Computed values

We ran r²SCAN+D3(BJ) on KBiSn2O6 (space group C2/m) and found that its wavenumber of the lowest-lying optical phonon at the Brillouin zone centre (negative if imaginary) is -60.87 cm-1.

We ran MACE-MPA-0 (machine-learned potential) on ordered Hf0.6Zr0.4N (space group I4/mmm) and found that its wavenumber of the lowest-lying optical phonon at the Brillouin zone centre (negative if imaginary) is 73.75 cm-1.

When Mo5TiN6 (molybdenum titanium nitride) (space group P-3m1) is calculated with SevenNet-l3i5 (machine-learned potential), the wavenumber of the lowest-lying optical phonon at the Brillouin zone centre (negative if imaginary) is -159.8 cm-1.

When Mn2AlBi (space group Pmn21) is calculated with PET-OMat-S (machine-learned potential), the wavenumber of the lowest-lying optical phonon at the Brillouin zone centre (negative if imaginary) is 31.82 cm-1.

We ran MACE-MPA-0 (machine-learned potential) on Ta6WGe7 (tantalum tungsten germanide) (space group C2/m) and found that its wavenumber of the lowest-lying optical phonon at the Brillouin zone centre (negative if imaginary) is -56.77 cm-1.

When ordered Mg0.25Zn0.75O (space group P3m1) is calculated with r²SCAN+D3(BJ)-ATM, the wavenumber of the lowest-lying optical phonon at the Brillouin zone centre (negative if imaginary) is 73.78 cm-1, the ⟨ε∞⟩ is 3.830 and the zero-frequency electronic refractive index (directional average) is 1.957.

When a sheet of MoReS4 (-0.8% biaxial strain in its plane) is calculated with CHGNet 0.3.0 (machine-learned potential), the wavenumber of the lowest-lying optical phonon at the Brillouin zone centre (negative if imaginary) is 112.3 cm-1.

We ran PBEsol on Si3C (space group P-4m2) (under biaxial strain of +3.6% in the (001) plane) and found that its wavenumber of the lowest-lying optical phonon at the Brillouin zone centre (negative if imaginary) is 182.0 cm-1.

When Sc2AlRuO6 (space group R3) is calculated with SevenNet-0 (machine-learned potential), the wavenumber of the lowest-lying optical phonon at the Brillouin zone centre (negative if imaginary) is 158.6 cm-1.

We ran PBEsol on anatase-type zirconia (under biaxial strain of +3% in the (001) plane) and found that its wavenumber of the lowest-lying optical phonon at the Brillouin zone centre (negative if imaginary) is 134.5 cm-1, its ⟨ε∞⟩ is 4.513, its zero-frequency electronic refractive index (directional average) is 2.124 and its birefringence n∥ − n⊥ relative to the optic axis is -0.035. Experiment gives unstrained ZrO2 (baddeleyite, P21/c) a size of the birefringence of 0.07 (greatest minus least index). Experiment gives unstrained ZrO2 (cubic, Fm-3m) a refractive index of 2.15 (single crystal, at 589 nm). Experiment gives unstrained ZrO2 (phase not stated) an electronic permittivity of 4.84.

When the Ti-W-Al compound TiWAl10 (space group P312) is calculated with MACE-MPA-0 (machine-learned potential), the wavenumber of the lowest-lying optical phonon at the Brillouin zone centre (negative if imaginary) is 112.0 cm-1.

When SnGeSiO6 (space group P2) is calculated with MACE-MPA-0 (machine-learned potential), the wavenumber of the lowest-lying optical phonon at the Brillouin zone centre (negative if imaginary) is -97.54 cm-1.

When tungsten digermanide (WGe2) (space group I4/mmm) (at 3 GPa) is calculated with PET-MAD-S 1.6 (machine-learned potential), the wavenumber of the lowest-lying optical phonon at the Brillouin zone centre (negative if imaginary) is 174.8 cm-1.

We ran GFN1-xTB (tight binding) on Al3InP4 (space group P-43m) and found that its wavenumber of the lowest-lying optical phonon at the Brillouin zone centre (negative if imaginary) is 78.93 cm-1.

We ran Stillinger-Weber (force field) on Hg6SSe5 (space group P3m1) and found that its wavenumber of the lowest-lying optical phonon at the Brillouin zone centre (negative if imaginary) is 22.39 cm-1.

When CoPd2Si6 (cobalt palladium silicide) (space group P-3m1) is calculated with MACE-MPA-0 (machine-learned potential) (remark: doubtful: it relaxed to a cell whose proportions differ from the given one's by over 8%), the wavenumber of the lowest-lying optical phonon at the Brillouin zone centre (negative if imaginary) is 22.37 cm-1.